[DFT-HSE06] H_i near the Si3N4/Al0.25Ga0.75N interface, both polar faces of Al0.25Ga0.75N, N-face (000-1) Al0.25Ga0.75N against Si3N4, interface 2, 5.8 Å into the Al0.25Ga0.75N, neighbours 1 N (charge +1) or 3 Al (charge -1) (remark: one site in one model; its depth differs with its charge; this method missed its lab check): transition level above valence band of Al0.25Ga0.75N (+1/-1) = 3.26 eV, transition level below conduction band of Al0.25Ga0.75N (+1/-1) = 0.46 eV, transition level above valence band of amorphous Si3N4 (+1/-1) = 2.86 eV, transition level below conduction band of amorphous Si3N4 (+1/-1) = 1.58 eV
[HISS] Ga dangling bond (backed by three N) with Si in place of the Ga near the interface of Al2O3 on Al0.25Ga0.75N(0001), 0.8 Å into the Al0.25Ga0.75N from its (0001) gallium-face interface with Al2O3 (interface 1) (remark: one site in one model; the defect moves or rebonds away from this site; its depth differs with its charge; the same calculation in HSE06 missed its lab check): transition level above valence band of Al0.25Ga0.75N (+2/+1) = 2.81 eV